First-principles data

We ran HSE06 ΔSCF on r2SCAN geometries on a Ga atom (neighbours O at 1.83, 1.92 and 1.92 Å; H at 1.53 Å; nearest metal Ga at 2.73 Å; 1.53 Å from the defect) at interstitial H (charge -1; as H on metal; nearest metals Ga at 1.5 Å, Ga at 2.5 Å, Zn at 2.8 Å, Ga at 3.3 Å and Ga at 3.4 Å) in low-density a-InGaZnO<sub>4</sub> (ρ = 5.53 g/cm³) (remark: not checked against measurements; a learned potential made the glass; usually not the lowest form at this charge; includes a lasting rearrangement of the glass; without the cell's charged background, about 0.2 eV higher per unit of positive charge) and found that its XPS chemical shift ΔE<sub>b</sub> of the Ga 2p level relative to its mean in the defect-free film is -0.22 eV.